- beta-quartz SiO2: GGA-PBE energy of formation -2.77 eV per atom [observed: SiO2 (low quartz, P3121): formation enthalpy = -910.86 kJ/mol (298.15 K, fluorine combustion calorimetry)]
- TiZn2 (I4/mmm): PET-OMat-S (machine-learned potential) energy of formation -0.19 eV per atom